First-principles data

DFT (r2SCAN) gives tetragonal Sc₅CoIr₄ (space group P4/mmm) an elastic constant (C33) of 242 GPa.
DFT (r2SCAN) gives orthorhombic Sc₈Ru₂Al (space group Imm2) an elastic constant (C44) of 8.8 GPa.